DFT results

[r2SCAN meta-GGA] Ge4 Ni3 Pd1 (Cc): mean distance from Ni to its 10 nearest neighbours = 2.601 Å, mean distance from Pd to its 10 nearest neighbours = 2.640 Å